1. zero-bias MIM junction of FE Hf0.5Zr0.5O2(001) (Pca2_1) with Rh(110) on both sides, thickness = 8 cation planes, ordered alloy configuration, misfit strain applied to the fcc Rh electrodes, abrupt interfaces and a single domain assumed, polarization w.r.t. nonpolar cubic fluorite: PBEsol on r2SCAN+rVV10 geometries (remark: not checked against measurements) electric field across the film thickness (negative when opposing the polarisation) 0.6 MV/cm
2. shorted capacitor of polar (Pca21) Hf0.5Zr0.5O2 (001) on Ti-ended TiN(111) and under W(110), 8 cation planes thick, ordered alloy, rock-salt TiN and bcc W strained to fit the film, abrupt single-domain model, polarization counted from cubic fluorite, polarized away from the top interface: r2SCAN+rVV10 (remark: not checked against measurements; the film became distorted at an interface) electric field across the film thickness (negative when opposing the polarisation) -4.9 MV/cm
3. w-AlN(0001) capacitor with NbO2-terminated SrNbO3(001) electrodes under short-circuit boundary conditions, film thickness 8 cation planes, cubic perovskite SrNbO3 electrodes strained to the film, sharp interfaces, single domain: LDA on r2SCAN+rVV10 geometries (remark: not checked against measurements; the electrode is strained by up to 5.7%; an electrode reconstructed) electric field across the film thickness (negative when opposing the polarisation) -2.1 MV/cm
4. a shorted capacitor of tetragonal (P4mm) BaTiO3 (001) between Pd(001) electrodes, 17 cation planes thick, ending in TiO2, fcc Pd strained to fit the film, abrupt single-domain model: r2SCAN+rVV10 (remark: not checked against measurements; carriers spilled into the film in r2SCAN+rVV10, so barriers and fields reflect a pinned band edge, not the interface) electric field across the film thickness (negative when opposing the polarisation) -2.0 MV/cm
5. ferroelectric t-BaTiO3(001) (P4mm) between (001)-oriented silver plates with no voltage across them, 17 cation planes thick, ending in BaO, fcc Ag strained to fit the film, abrupt single-domain model: PBEsol on r2SCAN+rVV10 geometries (remark: not checked against measurements; sensitive to the k-mesh) electric field across the film thickness (negative when opposing the polarisation) -2.2 MV/cm
6. tetragonal BaTiO3(001) film (space group P4mm) between two short-circuited RuO2-terminated SrRuO3(001) electrodes, 17 cation planes thick, ending in BaO, cubic perovskite SrRuO3 strained to fit the film, abrupt single-domain model, with La in place of all the outermost cations at its top interface, polarized away from the top interface: TASK on r2SCAN+rVV10 geometries (remark: not checked against measurements; sensitive to spin; a band edge is near the Fermi level in r2SCAN+rVV10, so carriers may spill into the film) electric field across the film thickness (negative when opposing the polarisation) -0.8 MV/cm
7. Rh(110)/wz-AlN(0001)/Rh(110) heterostructure under short-circuit conditions, tFE = 8 cation layers, Rh (FCC) strained to match the FE, single domain, abrupt metal/FE interfaces: PBEsol on r2SCAN+rVV10 geometries (remark: not checked against measurements) electric field across the film thickness (negative when opposing the polarisation) -5.4 MV/cm
8. a shorted capacitor of tetragonal (P4mm) PbTiO3 (001) between Rh-ended RhAl(001) electrodes, 16 cation planes thick, ending in TiO2 below and PbO above, CsCl-type RhAl strained to fit the film, abrupt single-domain model, polarized toward the top interface: RPBE on r2SCAN+rVV10 geometries (remark: not checked against measurements; the electrode is strained by up to 7.8%) electric field across the film thickness (negative when opposing the polarisation) -0.9 MV/cm
9. a shorted capacitor of polar (Pca21) ZrO2 (001) between Cu(111) electrodes, 8 cation planes thick, fcc Cu strained to fit the film, abrupt single-domain model, polarization counted from cubic fluorite: r2SCAN+rVV10 (remark: not checked against measurements) electric field across the film thickness (negative when opposing the polarisation) 1.9 MV/cm
10. a shorted capacitor of tetragonal (P4mm) KNbO3 (001) between Ir(001) electrodes, 17 cation planes thick, ending in NbO2, fcc Ir strained to fit the film, abrupt single-domain model: LDA on r2SCAN+rVV10 geometries (remark: not checked against measurements; sensitive to the k-mesh; carriers spilled into the film in r2SCAN+rVV10, so barriers and fields reflect a pinned band edge, not the interface) electric field across the film thickness (negative when opposing the polarisation) -2.0 MV/cm
11. TiN(001)/P4mm-BaTiO3(001)/TiN(001) capacitor under short-circuit boundary conditions, 17 cation planes thick, ending in TiO2, rock-salt TiN strained to fit the film, abrupt single-domain model: PBEsol on r2SCAN+rVV10 geometries (remark: not checked against measurements; the electrode is strained by up to 6.1%; carriers spilled into the film in r2SCAN+rVV10, so barriers and fields reflect a pinned band edge, not the interface) electric field across the film thickness (negative when opposing the polarisation) -0.6 MV/cm
12. ferroelectric t-BaTiO3(001) (P4mm) between (001)-oriented aluminum plates with no voltage across them, 17 cation planes thick, ending in BaO, fcc Al strained to fit the film, abrupt single-domain model: RPBE on r2SCAN+rVV10 geometries (remark: not checked against measurements; an electrode reconstructed; sensitive to spin; carriers spilled into the film in r2SCAN+rVV10, so barriers and fields reflect a pinned band edge, not the interface; rough, as the potential in the film isn't linear) electric field across the film thickness (negative when opposing the polarisation) -0.1 MV/cm
13. a shorted capacitor of tetragonal (P4mm) PbTiO3 (001) between Pt(001) electrodes, 17 cation planes thick, ending in TiO2, fcc Pt strained to fit the film, abrupt single-domain model, with Sn in place of all the outermost cations at its top interface, polarized toward the top interface: RPBE on r2SCAN+rVV10 geometries (remark: not checked against measurements; carriers spilled into the film in r2SCAN+rVV10, so barriers and fields reflect a pinned band edge, not the interface) electric field across the film thickness (negative when opposing the polarisation) 3.3 MV/cm
14. NbN(001)/Pca2_1-Hf0.5Zr0.5O2(001)/NbN(001) capacitor under short-circuit boundary conditions, 8-cation-layer ordered-alloy film, NaCl-type NbN coherently strained to it, single domain, atomically abrupt interfaces, cubic fluorite as the polarization reference: RPBE on r2SCAN+rVV10 geometries (remark: not checked against measurements; the electrode is strained by up to 6.6%; the film became distorted at an interface) electric field across the film thickness (negative when opposing the polarisation) -4.0 MV/cm
15. W(110)/P21/c-Hf0.5Zr0.5O2(001)/W(110) heterostructure in short circuit, 8 cation planes thick, ordered alloy, clamped to the polar phase's lattice, twofold axis a along the polar phase's long axis, bcc W strained to fit the film, abrupt single-domain model: TASK on r2SCAN+rVV10 geometries (remark: not checked against measurements) abs(Ez) in the film 0.0 MV/cm
16. a shorted capacitor of wurtzite AlN (0001) between Ti-ended TiN(111) electrodes, 16 cation planes thick, rock-salt TiN strained to fit the film, abrupt single-domain model: r2SCAN+rVV10 (remark: not checked against measurements; sensitive to spin) electric field across the film thickness (negative when opposing the polarisation) 1.0 MV/cm